DFT results

## a free-standing (001) film of 4 cation layers cut from tetragonal (P42/nmc) ZrO2, indexed on a 3.6 × 3.6 × 5.2 Å cell, in-plane lattice relaxed, with areas as cut, bare
r2SCAN+rVV10 results
remark: not checked against measurements; the film left that phase as it relaxed, and what it became depends on the search
average cation Bader charge in cation layer 1 from the surface (averaged over both surfaces): 2.62 e
average cation Bader charge in cation layer 2 from the surface (averaged over both surfaces): 2.66 e

## a free-standing (011) film of 10 cation layers cut from monoclinic (P21/c) HfO2, bare
r2SCAN+rVV10 results
remark: not checked against measurements
average cation Bader charge in cation layer 1 from the surface (averaged over both surfaces): 2.58 e
average cation Bader charge in cation layer 2 from the surface (averaged over both surfaces): 2.64 e
average cation Bader charge in cation layer 3 from the surface (averaged over both surfaces): 2.65 e
average cation Bader charge in cation layer 4 from the surface (averaged over both surfaces): 2.65 e
average cation Bader charge in cation layer 5 from the surface (averaged over both surfaces): 2.65 e

## free-standing Hf0.5Zr0.5O2 slab (parent phase: monoclinic P21/c, orientation: (-101), cation layers: 8), alternating Hf and Zr planes, 3 H2O adsorbed per 35 Å² cell on each surface
r2SCAN+rVV10 results
remark: not checked against measurements
average cation Bader charge in cation layer 1 from the surface (averaged over both surfaces): 2.68 e
average cation Bader charge in cation layer 2 from the surface (averaged over both surfaces): 2.66 e
average cation Bader charge in cation layer 3 from the surface (averaged over both surfaces): 2.66 e
average cation Bader charge in cation layer 4 from the surface (averaged over both surfaces): 2.66 e